First-principles data

| compound | symmetry | case | theory | remark | result |
|---|---|---|---|---|---|
| Pb2HgZnSe4 | Pm | - | HSE06 | - | mean electron effective mass 0.49 m_e |
| Ti4MoIr3 | I4/mmm | - | r²SCAN | - | volume 15 Å³/atom |
| BaPd2Sb2 | I4/mmm | +1.2% uniaxial strain along [100] | PET-MAD-S 1.6 (machine-learned potential) | - | energy relative to the unstrained cell 1.053 meV/atom; uniaxial stress, positive in tension 1.089 GPa |
| BaSrLaTaO6 | Cm | - | PBEsol | doubtful | hole mass (harmonic mean over directions) 3.203 m_e |